First-principles data

compound & system & method & remark & result \\
\hline
Ge (Fd-3m) with In on 3.12% of the Ge sites (1.4×10²¹ cm⁻³) & periodic array of neutral dopants, at the undoped r2SCAN lattice, no spin-orbit coupling, conduction band edge taken at L & DFT (r2SCAN) & the same calculation in HSE06 missed its lab check & rise of the absorption edge (undoped host with as many holes in rigid bands) 0.923 eV; optical effective mass (undoped host with as many holes in rigid bands) 0.316 m_e; unscreened plasma energy (undoped host with as many holes in rigid bands) 2.44 eV \\
GaAs (F-43m) with Cd replacing 3.12% of the Ga atoms (6.9×10²⁰ cm⁻³) & periodically repeated neutral dopants, lattice constants fixed at the undoped r2SCAN values, no SOC & TASK on r2SCAN geometries & the same calculation in HSE06 missed its lab check & rise of the absorption edge 0.332 eV; optical effective mass of the holes 0.410 m_e; unscreened plasma energy 1.52 eV \\
GaAs (F-43m) with Mg replacing 3.7% of the Ga atoms (8.1×10²⁰ cm⁻³) & periodically repeated neutral dopants, lattice constants fixed at the undoped r2SCAN values, no SOC & LAK on r2SCAN geometries & the same calculation in HSE06 missed its lab check & rise of the absorption edge (undoped host with as many holes in rigid bands) 0.454 eV; optical effective mass (undoped host with as many holes in rigid bands) 0.431 m_e; unscreened plasma energy (undoped host with as many holes in rigid bands) 1.61 eV \\
InAs (F-43m) with S replacing 1.56% of the As atoms (2.8×10²⁰ cm⁻³) & regular array of uncharged dopant atoms, r2SCAN+rVV10-optimized cell of the undoped host, spin-orbit effects omitted & TASK on r2SCAN geometries & the same calculation in HSE06 missed its lab check & rise of the absorption edge (undoped host with as many electrons in rigid bands) 1.230 eV; optical effective mass (undoped host with as many electrons in rigid bands) 0.255 m_e; unscreened plasma energy (undoped host with as many electrons in rigid bands) 1.23 eV \\
InAs (F-43m) with Sn on 3.12% of the In sites (5.6×10²⁰ cm⁻³) & periodic array of neutral dopants, at the undoped r2SCAN+rVV10 lattice, no spin-orbit coupling & HSE06 on r2SCAN geometries & this method missed its lab check & rise of the absorption edge (undoped host with as many electrons in rigid bands) 1.467 eV; optical effective mass (undoped host with as many electrons in rigid bands) 0.230 m_e; unscreened plasma energy (undoped host with as many electrons in rigid bands) 1.83 eV \\
c-Ge (Fd-3m) containing 1.4×10²¹ Ga atoms per cm³ on lattice sites (3.12 at.%) & non-SOC calculation, ordered array of neutral impurities, host at its undoped r2SCAN lattice constants, conduction band edge defined at L & HSE06 on r2SCAN geometries & this method missed its lab check & rise of the absorption edge 0.824 eV; optical effective mass of the holes 0.313 m_e; unscreened plasma energy 2.45 eV \\
P42/mnm SnO2 with [Br_O] = 1.1×10²¹ cm⁻³ (2.08% of O sites) & periodic array of neutral dopants, at the undoped r2SCAN lattice, site symmetry m, no spin-orbit coupling & DFT (r2SCAN) & the same calculation in HSE06 missed its lab check; another form is close in energy, and other methods may prefer it & rise of the absorption edge (undoped host with as many electrons in rigid bands) 1.486 eV; optical effective mass (undoped host with as many electrons in rigid bands) 0.405 m_e; unscreened plasma energy (undoped host with as many electrons in rigid bands) 1.98 eV \\
W-doped β-Ga2O3 (C2/m, 1.67% of Ga sites substituted, 6.3×10²⁰ cm⁻³) & neutral dopants periodically arranged on Cs sites with 6-fold oxygen coordination, undoped lattice constants from r2SCAN, SOC omitted & DFT (r2SCAN) & the same calculation in HSE06 missed its lab check; dopant states pin the Fermi level, so the carrier count is an estimate & rise of the absorption edge (undoped host with as many electrons in rigid bands) 0.368 eV; optical effective mass (undoped host with as many electrons in rigid bands) 0.313 m_e; unscreened plasma energy (undoped host with as many electrons in rigid bands) 0.820 eV \\
c-Ge (Fd-3m) at a substitutional Sb doping level of 3.4×10²⁰ cm⁻³ (atomic fraction 0.781%) & non-SOC calculation, ordered array of neutral impurities, host at its undoped r2SCAN lattice constants, conduction band edge defined at L & LAK on r2SCAN geometries & the same calculation in HSE06 missed its lab check & rise of the absorption edge (undoped host with as many electrons in rigid bands) 0.260 eV; optical effective mass (undoped host with as many electrons in rigid bands) 0.158 m_e; unscreened plasma energy (undoped host with as many electrons in rigid bands) 1.72 eV \\
cubic In2O3 (Ia-3) doped with 1.9×10²¹ cm⁻³ Hf (6.25% of the In sites) & periodically repeated neutral dopants, site with 6 O neighbors and point symmetry 2, r2SCAN lattice constants of the pristine host, no SOC & LAK on r2SCAN geometries & the same calculation in HSE06 missed its lab check; another form is close in energy, and other methods may prefer it & rise of the absorption edge (undoped host with as many electrons in rigid bands) 1.680 eV; optical effective mass (undoped host with as many electrons in rigid bands) 0.463 m_e; unscreened plasma energy (undoped host with as many electrons in rigid bands) 2.39 eV \\
InP (F-43m) with 6.25% of the In atoms replaced by Si (1.2×10²¹ cm⁻³) & regular array of uncharged dopant atoms, r2SCAN+rVV10-optimized cell of the undoped host, spin-orbit effects omitted & TASK on r2SCAN geometries & the same calculation in HSE06 missed its lab check & rise of the absorption edge (undoped host with as many electrons in rigid bands) 0.973 eV; optical effective mass (undoped host with as many electrons in rigid bands) 0.311 m_e; unscreened plasma energy (undoped host with as many electrons in rigid bands) 2.33 eV \\
c-Ge (Fd-3m) at a substitutional As doping level of 2.0×10²⁰ cm⁻³ (atomic fraction 0.463%) & non-SOC calculation, ordered array of neutral impurities, host at its undoped r2SCAN lattice constants, conduction band edge defined at L & DFT (r2SCAN) & the same calculation in HSE06 missed its lab check; the sampled k-points may miss some valleys & rise of the absorption edge (undoped host with as many electrons in jellium) 0.298 eV; optical effective mass (undoped host with as many electrons in jellium) 0.135 m_e; unscreened plasma energy (undoped host with as many electrons in jellium) 1.44 eV \\